Computed values

* H-terminated Si(100)-(2×1) (one H per dimer atom), band of the umbrella of CH3 bonded to C (3 modes per cell) at the reacting site after the step Si-H* + Hf(NEtMe)4 → Si-Hf(NEtMe)3* + HNEtMe, 1.2 nm² per periodic cell: rev-vdW-DF2 (remark: not checked against measurements; the product may have lower forms) out-of-plane IR intensity per cell 7.5 km/mol
* amorphous SiO2 slab bearing 4.1 OH per square nanometer of surface, band of the symmetric C-H stretch of CH3 bonded to N (3 modes per cell) at the reacting site after the step O-H* + Hf(NEtMe)4 → O-Hf(NEtMe)3* + HNEtMe, 1.5 nm² per periodic cell: r2SCAN+rVV10 (remark: not checked against measurements; one small patch, and a learned potential made the glass; the product may have lower forms) out-of-plane IR intensity per cell 94 km/mol
* (0001)-oriented β-Si3N4 with 6.0 NH2 and 6.0 NH surface species per nm², band of the scissor of NH2 bonded to Si (one mode per cell) at the reacting site before the step N-H* + SiH2I2 → N-SiH2I* + HI, 1.5 nm² per periodic cell: GGA-PBEsol (remark: not checked against measurements; rough, from few k-points) IR band intensity per simulation cell (sum over both field directions parallel to the surface) 6.0 km/mol